Simulation summary

r²SCAN on HSE06 geometries gives a vacant O site (Va_O) in hexagonal La₂O₃ [No. 164] (charge -1, spin 1/2, on the O site with 6 La at a mean 2.73 Å, about C3v symmetry, nucleus: La with 7 O at 2.31 to 2.75 Å, 3.98 Å from the atom with the most spin, mean of 3 alike) (remark: hardly checked against measurements for such a metal; this charge is never the stable one; the defect's images may have set the spin's place; the orbital term is left out, and may be large; the isotropic part lacks core polarization) a ¹³⁹La isotropic hyperfine coupling constant of 12.6 MHz and an axial component T of the ¹³⁹La A-tensor (A∥ = a_iso + 2T) of 0.23 MHz.